Simulation summary

ordered Mg0.5Zn0.5O in P3m1, No. 156 by hybrid DFT (HSE06) (remark: doubtful: it includes the strain energy of another functional's geometry) → total-energy difference E − E_P4/mmm -18.32 meV per atom